iron(III) tantalate [C2/m]
functional: GGA-PBE
mean separation ⟨d⟩ between iron and its 6 closest neighbors: 2.072 Å

Mg2FeNiF8 [Immm]
functional: GGA-PBEsol
mean separation ⟨d⟩ between iron and its 6 closest neighbors: 2.040 Å